DFT results

With ωB97M-V//ωB97X-D3(BJ), we obtain for the gas-phase electron-impact dissociative ionization e + TaCl₄(NH₂) → TaCl₄⁺ + NH₂ + 2e (remark: not checked against measurements) a thermochemical reaction threshold ΔE(0 K) of 10.83 eV. Calculations on the electron-impact fragmentation of ScCl₃(PH₃) gas into the cation ScCl₂(PH₃)⁺ and the atomic anion Cl⁻ with B2GP-PLYP-D3(BJ)//ωB97X-D3(BJ) (remark: not checked against measurements) yield a thermochemical reaction threshold ΔE(0 K) of 8.06 eV. Calculations on the gas-phase dissociative ionization e⁻ + FeCpH(CO) → FeH(CO) + Cp⁺ + 2 e⁻ with PBE0-D3(BJ)//ωB97X-D3(BJ) (remark: not checked against measurements) yield a thermochemical reaction threshold ΔE(0 K) of 11.22 eV. Calculations on the gas-phase dissociative electron attachment e⁻ + MoO2(OMe)2 → MoO2(OMe)⁻ + OCH3 with B2GP-PLYP-D3(BJ)//ωB97X-D3(BJ) (remark: not checked against measurements) yield a thermochemical reaction threshold ΔE(0 K) of 2.59 eV. Calculations on the gas-phase ion-pair formation e⁻ + (CH2SiCl2)2 → C2H3Cl4Si2⁺ (SMILES Cl[Si]1(Cl)[CH][Si](Cl)(Cl)C1) (rearranged) + H⁻ + e⁻ (parent molecule: 1,1,3,3-tetrachloro-1,3-disilacyclobutane) with ωB97M-V//ωB97X-D3(BJ) (remark: not checked against measurements) yield a thermochemical reaction threshold ΔE(0 K) of 11.86 eV. Calculations on the gas-phase dissociative ionization e⁻ + AsHMe2 → AsMe2 + H⁺ + 2 e⁻ with B2GP-PLYP-D3(BJ)//ωB97X-D3(BJ) (remark: not checked against measurements) yield a thermochemical reaction threshold ΔE(0 K) of 16.54 eV. With CCSD(T)//ωB97X-D3(BJ), we obtain for the gas-phase dissociative electron attachment e⁻ + SiH2Me → SiH2⁻ + CH3 (remark: not checked against measurements) a thermochemical reaction threshold ΔE(0 K) of 1.65 eV. Calculations on the gas-phase dissociative electron attachment e⁻ + MoCpCl(CO)3 → MoCl(CO)3 + Cp⁻ with r2SCAN-D4//ωB97X-D3(BJ) (remark: not checked against measurements) yield a thermochemical reaction threshold ΔE(0 K) of 1.43 eV. With ωB97M-V//ωB97X-D3(BJ), we obtain for the EI fragmentation of gaseous Os(OH) to Os⁺ (Os(OH) + e⁻ → Os⁺ + OH + 2e⁻) (remark: not checked against measurements; includes a large, rough spin-orbit shift) a thermochemical reaction threshold ΔE(0 K) of 12.10 eV. Calculations on the gas-phase ion-pair formation e⁻ + InMe2 → InMe⁺ + CH3⁻ + e⁻ with B2GP-PLYP-D3(BJ)//ωB97X-D3(BJ) (remark: not checked against measurements) yield a thermochemical reaction threshold ΔE(0 K) of 8.37 eV. Calculations on the gas-phase dissociative electron attachment e⁻ + NFBr → NF⁻ + Br with B2GP-PLYP-D3(BJ)//ωB97X-D3(BJ) (remark: not checked against measurements) yield a thermochemical reaction threshold ΔE(0 K) of 1.18 eV. Calculations on the gas-phase dissociative electron attachment e⁻ + Ti(NMe2)2(OH) → Ti(NMe2)(OH)⁻ + NMe2 with B2GP-PLYP-D3(BJ)//ωB97X-D3(BJ) (remark: not checked against measurements; spin-contaminated) yield a thermochemical reaction threshold ΔE(0 K) of 3.38 eV.